DFT results

With r²SCAN+rVV10, we obtain for a (10-1)-oriented surface of Hf3 S6 Y1 [C2/m, no. 12] an E_surf of 0.72 J m-2.

With r2SCAN, we obtain for N6 Nb2 Sc3 Zr1 [Cmcm, no. 63] a ρ_calc of 6.19 g/cm³, a cohesive energy per atom of 6.86 eV/atom and a total density of states (TDOS) at EF of 0.294 per eV per atom.

Calculations on As1 Cd3 In1 S3 [P3m1, no. 156] with r²SCAN+rVV10 yield a net magnetization of 0.00 μ_B/atom.

Calculations on Au1 Ca1 Cu4 [F-43m, no. 216] with r2SCAN yield a net magnetization of 0.00 μ_B/atom.